Simulation summary

## monoclinic Cs2OHBr [P21/m, #11]
r2SCAN+rVV10 results
mass density: 4.06 g cm⁻³
E_compound − E_competing phases: 22 meV/atom
cohesive energy: 3.33 eV per atom

## trigonal Pd2YLu2 [P3m1, #156]
r2SCAN results
mass density: 9.08 g cm⁻³
cohesive energy: 4.90 eV per atom
density of states at the Fermi level: 0.428 per eV per atom

## hexagonal NbSc2LiC2 [P63/mmc, #194]
r2SCAN results
mass density: 3.67 g cm⁻³
cohesive energy: 5.76 eV per atom
density of states at the Fermi level: 0.51 per eV per atom

## rhombohedral Sc2CI2 [R-3m, #166]
r2SCAN+rVV10 results
mass density: 5.10 g cm⁻³
E_compound − E_competing phases: 24 meV/atom
cohesive energy: 4.91 eV per atom

## hexagonal Bi2InCa3Ba3 [P-62m, #189]
r2SCAN results
mass density: 5.03 g cm⁻³
E_compound − E_competing phases: -10 meV/atom
cohesive energy: 3.01 eV per atom
density of states at the Fermi level: 0.63 per eV per atom

## monoclinic VCsTe2 [C2/c, #15]
r2SCAN+rVV10 results
mass density: 4.64 g cm⁻³
E_compound − E_competing phases: 50 meV/atom
cohesive energy: 3.50 eV per atom

## tetragonal Cs2BF4Cl [I4/mcm, #140]
PBEsol results
mass density: 3.55 g cm⁻³

## orthorhombic GaAuCa [Pnma, #62]
r2SCAN results
mass density: 8.01 g cm⁻³
cohesive energy: 3.55 eV per atom
density of states at the Fermi level: 0.41 per eV per atom